Task: estimate the LDA result for wurtzite GaN with Mg on 8.33% of the cation sites and Hf on 8.33% of the cation sites ((0001) film at -2% biaxial strain, one quasi-random Ga40Mg4Hf4N48 cell, lowest unconstrained path found for polarization reversal in 48 formula units) (remark: not checked against measurements).
Answer: transition-state energy for polarization switching, relative to the initial polar state 113.5 meV per formula unit

Q: What does r2SCAN give for La,W-codoped polar orthorhombic ZrO<sub>2</sub> (Pca2₁) with 6.25% La and 3.12% W on the cation sites (fully relaxed, one Zr<sub>29</sub>La<sub>2</sub>WO<sub>64</sub> SQS, uniform switching through the tetragonal P4_2/nmc structure) (remark: not checked against measurements)?
A: The transition-state energy for polarization switching, relative to the initial polar state is 21.5 meV per formula unit, the reaction energy of polarization switching, E<sub>final</sub> − E<sub>initial</sub>, without dopant rearrangement is -9.7 meV per formula unit and the ferroelectric polarization P<sub>s</sub> along c, half of the total reversal 2P_s is 44.7 μC cm⁻².